Simulation summary

Formula	Symmetry	Case	Functional	Theoretical VBM–CBM gap [eV]
B2PSb	Pmc21	-	DFT-r2SCAN	0.44
Nb$_{11}$Ta	Cmmm, #65	6 GPa	DFT-HSE06	0.00